DFT results

- pristine surface of amorphous InGaZnO4, O atom (bonded to Ru, and to Ga of the surface) of intact adsorbed RuO4, surface coverage 0.86 nm⁻²: PBEsol ΔSCF on r2SCAN+rVV10 geometries (remark: its lab check passed, but had no case like this; one small patch, and a learned potential made the glass; less sure, as electrons probably drifted into a level that the hole pulls down) oxygen 1s ionisation energy referred to the adsorbate-free surface's vacuum level after calibration against a single measured line 536.45 eV, O 1s chemical shift referenced to the substrate's own O 1s line 0.36 eV
- dissociative (e,2e) ionization of gas-phase IrH(PF3)4 to PF3⁺ and neutral IrH(PF3)3: PBE0-D3(BJ)//ωB97X-D3(BJ) (remark: not checked against measurements) 0 K thermochemical threshold energy 13.13 eV
- splitting of surface-bound AlI into adsorbed aluminum and iodine atoms on Mo(321): RPBE//rev-vdW-DF2 (remark: this method puts whole depositions too far uphill) ΔEr (each adsorbed species calculated separately) -0.29 eV
- amorphous indium zinc oxide with an atomic In:Zn ratio of 1:5, O atom (bonded to 4 Zn at 1.92 to 2.06 Å) (the lower in coupling of 2 such), pristine, quenched model 1: LAK on r2SCAN geometries (remark: such values missed their lab check; a learned potential made the glass) ¹⁷O quadrupolar coupling constant C_Q -1.92 MHz
- adsorbate-free (111) surface of CoSi2 with Si/Co/Si as its top three atomic layers, C atom (bonded to 3 H and O) of intact adsorbed SiMe3(OMe), surface coverage 0.91 nm⁻²: r2SCAN+rVV10 shortest C–H bond length 1.08 Å, longest C-H bond distance 1.09 Å, C–O bond length 1.46 Å, height relative to the topmost heavy atom of the surface before adsorption 2.5 Å
- outward diffusion of O at the Ni-terminated δ-Ni2Si(100) surface, axes b < a < c, the most weakly bound atom of an adsorbed layer of 5.7 O atoms/nm² (3 per cell), with the others left on the surface, from its most stable site 2.15 to 4.3 Å deep to that up to 2.15 Å deep: r2SCAN+rVV10 on rescaled rev-vdW-DF2 geometries (remark: not checked against measurements; a whole plane shifted sideways, so it may depend on the slab's size) overall activation energy (no ZPE) 1.28 eV
- clean (111) surface of iridium, C atom (bonded to 3 H and C) of intact adsorbed EtOH, surface coverage 0.98 nm⁻²: r2SCAN on r2SCAN+rVV10 geometries Bader charge on C in the ground state 0.02 e, final-state partial charge on C from Bader analysis, including the charge of the core hole -1.12 e, Bader electrons gained by the adsorbate upon core-hole creation (overestimates the charge transfer) 0.30
- N(CH3)2 adsorbed on Si-terminated PtSi(011) (axes b < a < c): optB88-vdW//rev-vdW-DF2 (remark: the same calculation in rev-vdW-DF2 missed its lab check) formation energy referenced to gas-phase CH4, NH3 and H2 0.40 eV
- Ti in place of one W atom 4.4 Å below the W(110) surface: BEEF-vdW on rescaled rev-vdW-DF2 geometries (remark: the same calculation in rev-vdW-DF2 missed its lab check on pure metals) substitution energy of Ti for W relative to bulk Ti and bulk W -0.80 eV
- gas-phase reaction AlBr3(PMe3) → AlBr3 + PMe3: PBE0-D3(BJ) reactant Al-P distance to the leaving group 2.395 Å, overall Wiberg-Mayer bond order between the leaving ligand and the rest of the complex 0.62, relaxed force constant of the bond that breaks 124 N/m, sum of Bader atomic charges over the leaving ligand in the reactant 0.08 e, De (frozen fragment geometries) 224 kJ/mol
- gaseous RhCp(C2H4), name: (cyclopentadienyl)(ethylene)rhodium: ωB97M-V without VV10//ωB97X-D3(BJ) (remark: not checked against measurements) electronic contribution to the mean static polarizability 16.8 Å³
- gas-phase dissociative electron attachment e⁻ + GaCl2(NMe2) → GaCl2 + NMe2⁻: PBE0-D3(BJ)//ωB97X-D3(BJ) (remark: not checked against measurements) 0 K thermochemical threshold energy 2.60 eV
- α-cristobalite SiO2(101) with 4.9 single silanols per nm², reaction OH* + aniline → NHPh* + H2O, 1.63 nm² cell, gas at 10 Pa: transition-state theory on rev-vdW-DF2//r2SCAN+rVV10 (remark: not checked against measurements) Arrhenius desorption energy E_des of the gaseous product, T = 250 °C 0.47 eV, log10[k_des(product) (s⁻¹)] at 250 °C 11.6
- β-N4Si3, C(Si), charge +1, spin 1/2, about Cs symmetry, nucleus: N with 2 Si at 1.72 to 1.73 Å, with the most spin: r2SCAN on HSE06 geometries (remark: in a test radical the isotropic part was over 25% off the all-electron value) isotropic part of the nitrogen-14 hyperfine tensor 47.5 MHz, ¹⁴N dipolar HFCC A_dip (A∥ = A_iso + 2A_dip) 36.7 MHz
- AlRh (Pm-3m, no. 221), randomly distributed substitutional Al on Rh sites, mean over directions with stationary atoms, defect-to-lattice-site ratio 11.8:100, or 24% of the rhodium positions: LDA + Kubo-Greenwood on PBEsol geometries (remark: not checked against measurements; a cell changed shape, which a film might not allow) residual resistivity ρ0 94.8 uOhm cm, ratio of residual resistivity ρ0 to defect content 8.0 μΩ cm per % of sites
- single gas-phase pair of neutral Br and W atoms, lowest state identified, spin-unrestricted SCF: scalar-relativistic r2SCAN Nα − Nβ at R = 1.4 Å 1, Nα − Nβ at R = 1.5 Å 1, Nα − Nβ at R = 1.6 Å 3, Nα − Nβ at R = 1.8 Å 5, Nα − Nβ at R = 2 Å 5, Nα − Nβ at R = 2.2 Å 5
- gas-phase dissociative ionization e⁻ + ZnMe2(thf) → ZnMe2⁺ + THF + 2 e⁻, thf: tetrahydrofuran: B2GP-PLYP-D3(BJ)//ωB97X-D3(BJ) (remark: not checked against measurements) 0 K thermochemical threshold energy 9.20 eV
- bare ruthenium(0001), (cyclopentadienyl)tris(dimethylamido)hafnium adsorbed on a full inhibitor layer of CF3COOH (bound by CF3COOH → C2O2F3* + ½ H2; 6.3 per nm²), 1.57 nm² supercell: optB88-vdW//r2SCAN+rVV10 (remark: not checked against measurements; the adsorbed precursor is ionized, so this holds only at about one per cell) molecular ΔE_ads (negative for binding) -1.10 eV
- MoP (P-6m2, no. 187), freestanding 1.11 nm (0001) film, ordered array of 5.5 fluorine adatoms per nm² on the upper face of 7 atomic layers ending in molybdenum on both sides: PBEsol on rescaled r2SCAN geometries (remark: not checked against measurements) E_ads per F atom (vs. ½ F2, negative = exothermic, ZPE excluded) -4.10 eV
- free-electron capture by gas-phase HSCH2CH2SH with loss of neutral CH2SH to form CH2SH⁻, parent molecule: 1,2-ethanedithiol: B2GP-PLYP-D3(BJ)//ωB97X-D3(BJ) (remark: not checked against measurements) 0 K thermochemical threshold energy 2.74 eV
- biaxially strained (−1.5%) clean Si(001)-(2×1), reaction GeH4(g) → GeH3* + H* (dissociative adsorption) at the two atoms of one dimer (bare Si and bare Si), 2.29 nm² surface cell: r2SCAN+rVV10 bond distance of the new Ge-Si bond in the product state 2.37 Å, bond distance of the new H-Si bond in the product state 1.49 Å
- nitrided SiO2 layer on Si(001), Si dangling bond (backed by three Si, a model of the Pb1 centre) with added H near the interface, 0.6 Å from interface 2 on the Si side: r2SCAN meta-GGA (remark: one site in one model; a lower structure may be missing; the same calculation in HSE06 missed its lab check) E_bind of H (isolated-atom reference, positive = stable against loss of the atom), same charge 0 with and without the atom 3.52 eV, binding energy relative to an isolated H atom with the Fermi level at the Si valence band maximum (positive = bound) 3.52 eV, energy required to remove H as a free atom with EF at the center of the Si bandgap 3.52 eV, energy required to remove H as a free atom with EF at the bottom of the Si conduction band 3.38 eV
- protolytic elimination of HCl from HfCl4 + HCOOH to form Hf(HCOO)Cl3 in the gas phase: ωB97M-V//ωB97X-D3(BJ) Eckart tunneling correction factor for the highest transition state at 100 °C 1, Eckart tunneling correction factor for the highest transition state at 200 °C 1, Eckart tunneling correction factor for the highest transition state at 300 °C 1, Eckart tunneling correction factor for the highest transition state at 400 °C 1
- monoclinic HfO2 (P21/c), Tc on Hf's site, net spin 2 μB at charge +1 and 3 μB at charge 0: DD-r2SCAN (+1/0) defect level above the top of the valence band 2.15 eV, (+1/0) defect level below the bottom of the conduction band 4.43 eV